Simulation summary

Within DFT (r2SCAN), Ca4Bi4O8IBrCl2 in Cm is found to have a cell volume per atom of 20.0 Å3/atom.
Within PET-OMat-S+D3(BJ) (machine-learned potential), ZrHfCl8 in P2, no. 3 is found to have a cell volume per atom of 27.5 Å3/atom.
Within DFT (r2SCAN), LaCoSb2 in P4/nmm is found to have a cell volume per atom of 24.7 Å3/atom.
Within r²SCAN+D3(BJ), Ni3RhSe8 in P-3m1, no. 164 is found to have a cell volume per atom of 18.3 Å3/atom.